First-principles data

NpAg$_2$Au$_2$ [C2/m]; DFT (r2SCAN); net magnetization 0.00 Bohr magnetons per atom
1.15-µm-thick AlGaP$_2$ layer doped at 1 × 10¹⁵ cm⁻³; golden-rule ionisation rates on PBE orbitals with energies matched to HSE06; impact ionisation threshold for electrons 3.76 eV
ordered Mg$_{0.5}$Zn$_{0.5}$O [I4$_1$/amd]; r2SCAN+rVV10; heat of formation -2.31 eV/atom
Si: silicon with 1 B and 1 Si added, structure cfa2c6; PBEsol; E − E$_{start}$ -0.27 eV